{"formula": "HfTa3C4", "sg": "Cmmm", "case": "neutral Ta vacancy (site 1 of 2), 32-atom cell", "xc": "TM", "DOS near E_F (about ±0.4 eV) [states/eV per atom]": 0.233}